Compound	Symmetry	Functional	Result
triclinic SbAs7O20	P1, #1	r2SCAN	enthalpy of formation -1.2 eV/atom
monoclinic CoRu3As8	P2/m, #10	r2SCAN	magnetic moment per atom 0.0 μB/atom